the aqueous oxidation of the Si-Si bond of Si(OH)2-Si on an edge of a ten-atom cage cut from silicon and capped with H, as on a (100) face (a cluster model of silicon) by HO2⁻, 3 further explicit waters, etchant at 1 mol/L, multistep oxidation
functional: r2SCAN-D4/SMD//B3LYP-D4
remark: this method missed its lab check
G_rel of the reactant complex (RC) at 25 °C, with the infinitely separated reactants set to zero: -25.2 kJ mol⁻¹
G(TS1) − G(separated reactants) for Si–O formation at 25 °C: 10.5 kJ mol⁻¹
ΔG of the adduct intermediate with respect to the separate reactants at 25 °C: -3.8 kJ mol⁻¹
Gibbs free energy of TS2 (Si–O formation, Si–Si and O–O cleavage, H transfer) relative to the separated reactants at 25 °C: -22.8 kJ mol⁻¹
ΔG(separated reactants → product complex) at 25 °C: -529.0 kJ mol⁻¹

aqueous-phase reaction of HF with the cyclic silicon nitride cluster Si(OH)₂NH(SiH₂NH)₃ that breaks the Si–N bond of Si(OH)₂-NH, 3 further explicit waters, etchant at 1 mol/L, associative path
functional: r2SCAN-D4/SMD//B3LYP-D4
remark: this method missed its lab check
G_rel of the reactant complex (RC) at 25 °C, with the infinitely separated reactants set to zero: 20.4 kJ mol⁻¹
G(TS1) − G(separated reactants) for Si–F formation at 25 °C: 42.0 kJ mol⁻¹
Gibbs free energy at 25 °C of adduct intermediate Int1 referenced to the infinitely separated reactants: 1.8 kJ mol⁻¹
free energy of intermediate 2 (an adduct) with respect to the isolated reactants at 25 °C: 0.2 kJ mol⁻¹
ΔG of TS2 vs. separated reactants (Si–N cleavage, 25 °C): 8.7 kJ mol⁻¹
ΔG(separated reactants → product complex) at 25 °C: -39.4 kJ mol⁻¹

aqueous cleavage of the Ge-Ge bond of GeH2(GeH3)-GeH3 (a cluster model of germanium) by HO2⁻ (keeping its O-O bond), 3 further explicit waters, etchant at 1 mol/L, direct path with no adduct
functional: r2SCAN-D4/SMD//B3LYP-D4
remark: this method missed its lab check
G_rel of the reactant complex (RC) at 25 °C, with the infinitely separated reactants set to zero: 19.4 kJ mol⁻¹
free energy at 25 °C of the bond-cleaved intermediate with a new group on the centre, relative to the isolated reactants: 89.2 kJ mol⁻¹
G(TS2) − G(separated reactants) for H transfer at 25 °C: 92.4 kJ mol⁻¹
ΔG(separated reactants → product complex) at 25 °C: 37.1 kJ mol⁻¹

aqueous-phase reaction of HF, aided by H₃O⁺, with the silicon nitride model compound Si(OH)F₂-NHSiH₃ to break the Si–N bond, 3 further explicit waters, etchant at 1 mol/L, its parts already together, associative path
functional: r2SCAN-D4/SMD//B3LYP-D4
remark: this method missed its lab check
G_rel of the reactant complex (RC) at 25 °C, with the infinitely separated reactants set to zero: 23.5 kJ mol⁻¹
ΔG‡(TS1) relative to separated reactants (Si–F formation + 2 H transfers, 25 °C): 46.1 kJ mol⁻¹
Gibbs free energy at 25 °C of adduct intermediate Int1 referenced to the infinitely separated reactants: 18.6 kJ mol⁻¹
free energy of intermediate 2 (an adduct) with respect to the isolated reactants at 25 °C: -21.8 kJ mol⁻¹
ΔG(separated reactants → product complex) at 25 °C: -52.9 kJ mol⁻¹

the aqueous cleavage of the Ge-Ge bond of GeH(GeH3)F-GeH3 (a cluster model of germanium) by F⁻, 3 further explicit waters, etchant at 1 mol/L, associative path
functional: ωB97M-V/SMD//B3LYP-D4
remark: this method missed its lab check
G_rel of the reactant complex (RC) at 25 °C, with the infinitely separated reactants set to zero: 37.4 kJ mol⁻¹
Gibbs free energy at 25 °C of adduct intermediate Int1 referenced to the infinitely separated reactants: 21.4 kJ mol⁻¹
ΔG(separated reactants → H-transfer TS3) at 25 °C: 125.7 kJ mol⁻¹
ΔG(separated reactants → product complex) at 25 °C: 13.2 kJ mol⁻¹

reaction [SiF₃–OB(OH)₃]⁻(aq) + HF₂⁻(aq) (Si–O cleavage, borosilicate glass cluster model), 3 further explicit waters, etchant at 1 mol/L, associative path
functional: PBE0-D3(BJ)/SMD//B3LYP-D4
remark: this method missed its lab check; continuum solvation is poor at so high a charge
G_rel of the reactant complex (RC) at 25 °C, with the infinitely separated reactants set to zero: 28.9 kJ mol⁻¹
G(TS1) − G(separated reactants) for Si–F formation at 25 °C: 38.7 kJ mol⁻¹
Gibbs free energy at 25 °C of adduct intermediate Int1 referenced to the infinitely separated reactants: -2.3 kJ mol⁻¹
Gibbs free energy ΔG at 25 °C of the second transition state, in which the Si–O bond forms and hydrogen is transferred, referenced to infinitely separated reactants: 29.1 kJ mol⁻¹
free energy of intermediate 2 (an adduct) with respect to the isolated reactants at 25 °C: 4.5 kJ mol⁻¹
ΔG(separated reactants → H-transfer TS3) at 25 °C: 1.4 kJ mol⁻¹

Si–N bond scission by NH₄⁺/HF₂⁻ in water for the Si(NHSiH₃)₂F-NHSiH₃ cluster model of silicon nitride, 3 further explicit waters, etchant at 1 mol/L, its parts already together, associative path
functional: ωB97M-V/C-PCM//B3LYP-D4
remark: this method missed its lab check
G_rel of the reactant complex (RC) at 25 °C, with the infinitely separated reactants set to zero: 33.2 kJ mol⁻¹
G(TS1) − G(separated reactants) for Si–F formation at 25 °C: 57.2 kJ mol⁻¹
Gibbs free energy at 25 °C of adduct intermediate Int1 referenced to the infinitely separated reactants: 25.3 kJ mol⁻¹
free energy of the second transition state (2 hydrogen transfers) with respect to the isolated reactants at 25 °C: 36.6 kJ mol⁻¹
free energy of intermediate 2 (an adduct) with respect to the isolated reactants at 25 °C: 9.9 kJ mol⁻¹
Gibbs energy ΔG of the Si–N bond-breaking transition state TS3 at 25 °C referenced to infinitely separated reactants: 25.4 kJ mol⁻¹

aqueous GeH₂(OH)-SiH₃ + HF₂⁻ reaction (Ge–Si cleavage, SiGe cluster model), 3 further explicit waters, etchant at 1 mol/L, direct path with no adduct
functional: DLPNO-CCSD(T)/CBS//B3LYP-D4 plus ωB97M-V/SMD solvation
remark: this method missed its lab check
G_rel of the reactant complex (RC) at 25 °C, with the infinitely separated reactants set to zero: 27.9 kJ mol⁻¹
G_rel of the first TS (Ge-F forming, Ge-Si breaking) at 25 °C, referenced to the free reactants: 160.2 kJ mol⁻¹
free energy at 25 °C of the bond-cleaved intermediate with a new group on the centre, relative to the isolated reactants: 150.1 kJ mol⁻¹
free energy of the second transition state (2 hydrogen transfers) with respect to the isolated reactants at 25 °C: 160.0 kJ mol⁻¹
ΔG(separated reactants → product complex) at 25 °C: -2.0 kJ mol⁻¹

the aqueous cleavage of the Ga-O bond of Ga(OH)2(H2O)-OSn(OH)3 (a cluster model of an oxide of In, Ga, Zn or Sn, such as IGZO or ITO) by HF2⁻, 3 further explicit waters, etchant at 1 mol/L, a path on which the metal first binds the new group
functional: ωB97M-V/SMD//B3LYP-D4
remark: this method missed its lab check; includes the metal's uptake of water; the metal may hold too few waters; forms with a further bridge, which can be much lower, were left out
G_rel of the reactant complex (RC) at 25 °C, with the infinitely separated reactants set to zero: -65.1 kJ mol⁻¹
ΔG‡(TS1) vs. separated reactants (Ga–F formation + H transfer, 25 °C): -57.5 kJ mol⁻¹
ΔG of the intermediate vs. separated reactants (bond intact, new ligand other than H2O on the metal, 25 °C): -80.9 kJ mol⁻¹
ΔG of TS2 vs. separated reactants (Ga–O cleavage, 25 °C): -61.5 kJ mol⁻¹
ΔG(separated reactants → product complex) at 25 °C: -91.2 kJ mol⁻¹

Si–N bond cleavage by H2O, aided by H₂PO₄⁻(aq), in the Si(OH)₃-N(SiH₃)₂ cluster model of silicon nitride, 3 further explicit waters, etchant at 1 mol/L, associative path
functional: ωB97M-V/C-PCM//B3LYP-D4
remark: this method missed its lab check
G_rel of the reactant complex (RC) at 25 °C, with the infinitely separated reactants set to zero: -3.6 kJ mol⁻¹
G(TS1) − G(separated reactants) for Si–O formation at 25 °C: 81.7 kJ mol⁻¹
ΔG of the adduct intermediate with respect to the separate reactants at 25 °C: 75.8 kJ mol⁻¹
ΔG(separated reactants → product complex) at 25 °C: -23.6 kJ mol⁻¹

aqueous Si(OSiH₃)₂F-OSiH₃ + H₂F₃⁻ reaction (Si–O cleavage, SiO₂ cluster model), 3 further explicit waters, etchant at 1 mol/L, associative path
functional: PBE0-D3(BJ)/SMD//B3LYP-D4
remark: this method missed its lab check
G_rel of the reactant complex (RC) at 25 °C, with the infinitely separated reactants set to zero: 32.9 kJ mol⁻¹
ΔG‡(TS1) vs. separated reactants (Si–F formation + H transfer, 25 °C): 52.1 kJ mol⁻¹
ΔG of the adduct intermediate with respect to the separate reactants at 25 °C: 23.0 kJ mol⁻¹
Gibbs energy change from the separated reactants to transition state 2 (Si–O bond scission accompanied by 2 hydrogen transfers) at 25 °C: 54.4 kJ mol⁻¹
ΔG(separated reactants → product complex) at 25 °C: 11.5 kJ mol⁻¹

the aqueous cleavage of the Si-N bond of Si(OH)3-NHCH3 (a cluster model of SiCN) by water (helped by H3PO4), 3 further explicit waters, etchant at 1 mol/L, associative path
functional: PBE0-D3(BJ)/SMD//B3LYP-D4
remark: this method missed its lab check
G_rel of the reactant complex (RC) at 25 °C, with the infinitely separated reactants set to zero: -23.4 kJ mol⁻¹
G(TS1) − G(separated reactants) for Si–O formation at 25 °C: -0.2 kJ mol⁻¹
Gibbs free energy at 25 °C of adduct intermediate Int1 referenced to the infinitely separated reactants: -16.6 kJ mol⁻¹
free energy of intermediate 2 (an adduct) with respect to the isolated reactants at 25 °C: -20.5 kJ mol⁻¹
Gibbs energy ΔG of the Si–N bond-breaking transition state TS3 at 25 °C referenced to infinitely separated reactants: 0.8 kJ mol⁻¹
ΔG(separated reactants → product complex) at 25 °C: -89.0 kJ mol⁻¹

breaking of the silicon-silicon bond in Si(OH)₃-SiH₃ (a molecular model of silicon) by liquid water, 3 further explicit waters, in pure water, associative path
functional: ωB97M-V/C-PCM//B3LYP-D4
remark: this method missed its lab check
G_rel of the reactant complex (RC) at 25 °C, with the infinitely separated reactants set to zero: 11.3 kJ mol⁻¹
G(TS1) − G(separated reactants) for Si–O formation at 25 °C: 56.3 kJ mol⁻¹
Gibbs free energy at 25 °C of adduct intermediate Int1 referenced to the infinitely separated reactants: 46.4 kJ mol⁻¹
Gibbs free energy of TS2 (Si–Si cleavage and H transfer) relative to the separated reactants at 25 °C: 103.9 kJ mol⁻¹
ΔG(separated reactants → Int2) at 25 °C, with the bond cleaved and a new substituent on the central atom: 79.6 kJ mol⁻¹
free energy of the third transition state (3 hydrogen transfers) relative to the isolated reactants at 25 °C: 81.3 kJ mol⁻¹

aqueous cleavage of the Si-O bond of Si(CH3)3-OSi(CH3)2(OSi(CH3)3) by acid hydrolysis with H3O⁺, 3 further explicit waters, etchant at 1 mol/L, direct path with no adduct
functional: ωB97M-V/SMD//B3LYP-D4
remark: this method missed its lab check; probably too high, as the hydronium must stay beside the bond
G_rel of the reactant complex (RC) at 25 °C, with the infinitely separated reactants set to zero: 24.4 kJ mol⁻¹
Gibbs energy of the transition state relative to the separated reactants (Si-O forms and Si-O breaks, 25 °C): 84.2 kJ/mol
ΔG(separated reactants → product complex) at 25 °C: 37.7 kJ mol⁻¹

Si-Ge bond breaking by F⁻(aq) in SiGe modeled as a SiH₂(OH)-GeH₃ cluster, 3 further explicit waters, etchant at 1 mol/L, associative path
functional: DLPNO-CCSD(T)/CBS//B3LYP-D4 plus ωB97M-V/SMD solvation
remark: this method missed its lab check
G_rel of the reactant complex (RC) at 25 °C, with the infinitely separated reactants set to zero: 23.9 kJ mol⁻¹
Gibbs free energy at 25 °C of adduct intermediate Int1 referenced to the infinitely separated reactants: 35.3 kJ mol⁻¹
ΔG of TS2 vs. separated reactants (Si–Ge cleavage, 25 °C): 33.8 kJ mol⁻¹
ΔG(separated reactants → Int2) at 25 °C, with the bond cleaved and a new substituent on the central atom: 22.4 kJ mol⁻¹
ΔG(separated reactants → H-transfer TS3) at 25 °C: 26.8 kJ mol⁻¹
ΔG(separated reactants → product complex) at 25 °C: -50.9 kJ mol⁻¹

acid hydrolysis of the Si–N bond in the silicon nitride cluster model Si(NH₂)₃-NH₂ by H₃O⁺ in aqueous solution, 3 further explicit waters, etchant at 1 mol/L, associative path
functional: r2SCAN-D4/SMD//B3LYP-D4
remark: this method missed its lab check
G_rel of the reactant complex (RC) at 25 °C, with the infinitely separated reactants set to zero: -32.6 kJ mol⁻¹
G(TS1) − G(separated reactants) for Si–O formation at 25 °C: -6.4 kJ mol⁻¹
Gibbs free energy at 25 °C of adduct intermediate Int1 referenced to the infinitely separated reactants: -26.6 kJ mol⁻¹
free energy of the second transition state (3 hydrogen transfers) with respect to the isolated reactants at 25 °C: -25.1 kJ mol⁻¹
free energy of intermediate 2 (an adduct) with respect to the isolated reactants at 25 °C: -98.1 kJ mol⁻¹
Gibbs energy ΔG of the Si–N bond-breaking transition state TS3 at 25 °C referenced to infinitely separated reactants: -56.9 kJ mol⁻¹

aqueous cleavage of the Si-H bond of Si-H on the dimer of a nine-atom cage cut from Si(100) and capped with H (a cluster model of silicon) by water, 3 further explicit waters, in pure water, associative path
functional: r2SCAN-D4/SMD//B3LYP-D4
remark: this method missed its lab check
G_rel of the reactant complex (RC) at 25 °C, with the infinitely separated reactants set to zero: 21.0 kJ mol⁻¹
ΔG of the adduct intermediate with respect to the separate reactants at 25 °C: 104.2 kJ mol⁻¹
free energy of the second transition state (Si–H bond breaking with 2 hydrogen transfers) with respect to the isolated reactants at 25 °C: 114.9 kJ mol⁻¹
ΔG(separated reactants → product complex) at 25 °C: -25.1 kJ mol⁻¹

acetic acid-assisted cleavage of the Si-Si bond in the Si model cluster SiH₂(SiH₃)-SiH₃ by HF in water, 3 further explicit waters, etchant at 1 mol/L, its parts already together, associative path
functional: ωB97M-V/SMD//B3LYP-D4
remark: this method missed its lab check
G_rel of the reactant complex (RC) at 25 °C, with the infinitely separated reactants set to zero: 38.6 kJ mol⁻¹
ΔG of the adduct intermediate with respect to the separate reactants at 25 °C: 83.4 kJ mol⁻¹
Gibbs free energy of TS2 (Si–Si cleavage and H transfer) relative to the separated reactants at 25 °C: 102.3 kJ mol⁻¹
ΔG(separated reactants → product complex) at 25 °C: -56.4 kJ mol⁻¹

aqueous cleavage of the Si-O bond of Si(OSi(OH)3)2(OH)-OSi(OH)3 (a cluster model of SiO2) by HF, 3 further explicit waters, etchant at 1 mol/L, associative path
functional: PBE0-D3(BJ)/SMD//B3LYP-D4
remark: this method missed its lab check
G_rel of the reactant complex (RC) at 25 °C, with the infinitely separated reactants set to zero: 6.0 kJ mol⁻¹
ΔG‡(TS1) vs. separated reactants (Si–F formation + H transfer, 25 °C): 60.9 kJ mol⁻¹
ΔG of the adduct intermediate with respect to the separate reactants at 25 °C: 55.1 kJ mol⁻¹
ΔG(separated reactants → product complex) at 25 °C: 4.7 kJ mol⁻¹

the aqueous cleavage of the Si-Cl bond of Si(SiH3)3-Cl (a cluster model of silicon after a halogen's etch) by OH⁻, 3 further explicit waters, etchant at 1 mol/L, direct path with no adduct
functional: ωB97M-V/SMD//B3LYP-D4
remark: this method missed its lab check
G_rel of the reactant complex (RC) at 25 °C, with the infinitely separated reactants set to zero: 40.4 kJ mol⁻¹
ΔG(separated reactants → product complex) at 25 °C: -71.2 kJ mol⁻¹

breaking of the Al-O bond by aqueous Cl⁻ in aluminum silicate modeled as the cluster Al(OH)₂(H₂O)-OSi(OH)₃, 3 further explicit waters, etchant at 1 mol/L, a path on which the metal first binds the new group
functional: r2SCAN-D4/SMD//B3LYP-D4
remark: this method missed its lab check; includes the metal's uptake of water; the metal may hold too few waters; forms with a further bridge, which can be much lower, were left out
G_rel of the reactant complex (RC) at 25 °C, with the infinitely separated reactants set to zero: -33.4 kJ mol⁻¹
ΔG‡(TS1) vs. separated reactants (Al–Cl formation + H transfer, 25 °C): 14.5 kJ mol⁻¹
ΔG of the intermediate vs. separated reactants (bond intact, new ligand other than H2O on the metal, 25 °C): 8.8 kJ mol⁻¹
ΔG of TS2 vs. separated reactants (Al–O cleavage, 25 °C): 25.9 kJ mol⁻¹
ΔG(separated reactants → product complex) at 25 °C: 0.2 kJ mol⁻¹

the aqueous cleavage of the Si-H bond of Si(GeH3)2(SiH3)-H (a cluster model of SiGe) by water, 3 further explicit waters, in pure water, associative path
functional: LC-ωPBE-D3(BJ)/SMD//B3LYP-D4
remark: this method missed its lab check
G_rel of the reactant complex (RC) at 25 °C, with the infinitely separated reactants set to zero: 18.5 kJ mol⁻¹
ΔG of the adduct intermediate with respect to the separate reactants at 25 °C: 125.0 kJ mol⁻¹
free energy of the second transition state (Si–H bond breaking with 2 hydrogen transfers) with respect to the isolated reactants at 25 °C: 143.8 kJ mol⁻¹
ΔG(separated reactants → product complex) at 25 °C: -20.7 kJ mol⁻¹

Hf–O bond-breaking reaction of the HfO₂ model cluster Hf(OH)₃-OHf(OH)₃ with HO₂⁻ (O–O bond retained) in water, 3 further explicit waters, etchant at 1 mol/L, a path on which the metal first binds the new group
functional: ωB97M-V/SMD//B3LYP-D4
remark: this method missed its lab check; includes the metal's uptake of water; the metal may hold too few waters; forms with a further bridge, which can be much lower, were left out
G_rel of the reactant complex (RC) at 25 °C, with the infinitely separated reactants set to zero: -114.4 kJ mol⁻¹
Gibbs free energy of the first intermediate (bond intact, new non-water ligand on the metal) relative to the separated reactants at 25 °C: -148.7 kJ mol⁻¹
ΔG(IM2) relative to isolated reactants (bond unbroken, new metal-bound group other than H₂O, T = 25 °C): -150.2 kJ mol⁻¹
Gibbs energy ΔG of the Hf–O bond-breaking transition state TS3 at 25 °C referenced to infinitely separated reactants: -90.0 kJ mol⁻¹
ΔG(separated reactants → product complex) at 25 °C: -100.9 kJ mol⁻¹

aqueous reaction of water with the GeSn model cluster GeH₂(OH)-SnH₃ that breaks the Ge–Sn bond, 3 further explicit waters, in pure water, direct path with no adduct
functional: ωB97M-V/SMD//B3LYP-D4
remark: this method missed its lab check
G_rel of the reactant complex (RC) at 25 °C, with the infinitely separated reactants set to zero: 16.5 kJ mol⁻¹
G_rel of the first TS (Ge-O forming, Ge-Sn breaking) at 25 °C, referenced to the free reactants: 120.2 kJ mol⁻¹
free energy at 25 °C of the bond-cleaved intermediate with a new group on the centre, relative to the isolated reactants: 112.4 kJ mol⁻¹
G(TS2) − G(separated reactants) for H transfer at 25 °C: 118.5 kJ mol⁻¹
ΔG(separated reactants → product complex) at 25 °C: 24.8 kJ mol⁻¹